Computed values

With EAM (force field), we obtain for MoCo2 (space group No. 194) an average volume per atom of 13.0 A^3/atom. Calculations on IrRhP4 (space group No. 7) with r²SCAN yield an average volume per atom of 15.2 A^3/atom.